Simulation summary

With RPBE-D3//r2SCAN+rVV10, we obtain for InMe3 adsorbed on bare zinc-blende ZnS(110) (coverage 0.82 per nm², intact) (remark: the same calculation in r2SCAN+rVV10 missed its lab check) an energy of adsorption, negative when adsorption is favorable of -0.95 eV. Calculations on the H–Ti complex (H(i)–Ti(Ga)) in beta-gallium oxide (C2/m) (charge +1, spin 1/2, on the Ga site with 6 O at a mean 2.00 Å, about C1 symmetry, nucleus: Ga with 4 O at 1.83 to 1.87 Å, 3.42 Å from the atom with the most spin) with DD-PBE0 on HSE06 geometries (remark: the isotropic part lacks core polarization) yield an A_iso(⁶⁹Ga) of 20.5 MHz and a dipolar hyperfine coupling T(⁶⁹Ga) (A∥ = A_iso + 2T) of 0.94 MHz. Calculations on the reaction O-H* + Al(OMe)3 → O-Al(OMe)2* + MeOH (first ligand exchange) on α-cristobalite SiO2(101) with 4.9 single silanols per nm² (1.63 nm² cell) with r2SCAN+rVV10 yield a saddle-point distance R(H···O) of the bond formed in the reaction of 1.22 Å, a saddle-point distance R(Al···O) of the bond formed in the reaction of 1.83 Å, a TS bond length of the scissile O-H bond of 1.19 Å, a TS bond length of the scissile Al-O bond of 1.80 Å and a lower bound for the imaginary frequency ν‡ at the saddle point of 519 1/cm. With rev-vdW-DF2//r2SCAN+rVV10, we obtain for octafluorocyclobutane adsorbed on amorphous HfO2 with 6.7 F per nm² (coverage 0.84 per nm², intact) (remark: not checked against measurements; one small patch, and a learned potential made the glass; the surface is metastable, as it has a lower form) an energy of adsorption, negative when adsorption is favorable of -0.46 eV. With hybrid DFT (HSE06), we obtain for interstitial Fe in HZO (P21) (an ordered alloy) (remark: a lower state may be missing; less sure for a partly filled d or f shell; the host's gap may be too narrow; this method missed its lab check) a (-/2-) defect level above the top of the valence band of 5.28 eV and a (-/2-) defect level below the bottom of the conduction band of 0.45 eV. Calculations on an O atom (of a hydroxyl; neighbours Ga at 2.02 Å (which has 5 O), Ga at 2.03 Å (5 O); H at 0.973 Å; 0.97 Å from the defect) at interstitial H (charge -1; as a hydroxyl; nearest metals Ga at 2.3 Å, Ga at 2.5 Å, Ga at 2.6 Å, Ga at 2.7 Å and Ga at 2.9 Å) in amorphous In-Ga mixed oxide with a molar In-to-Ga ratio of 1:5 with DFT (r2SCAN) (remark: not checked against measurements; a learned potential made the glass; metals trap two of the electrons, and in HSE06 such forms are almost never as stable as charge +1; includes a lasting rearrangement of the glass; without the cell's charged background, about 0.2 eV higher per unit of positive charge; with the core hole its sign may differ) yield an O 1s binding energy shift without final-state effects, relative to the O average in the defect-free film of 0.17 eV and a defect-induced initial-state shift in the O 1s binding energy of the same atom of 0.38 eV. Calculations on Pt(111) with a quarter monolayer of C with DFT (PBEsol) (remark: the added element's arrangement is assumed) yield a work function φ of 5.75 eV. Calculations on tungsten diselenide (P63/mmc) (2H polytype, in tension along [0001], other stresses relaxed) with rev-vdW-DF2 (remark: the same calculation in r2SCAN+rVV10 missed its lab check) yield a tensile σ_ideal (first true-stress peak) of 1.53 GPa.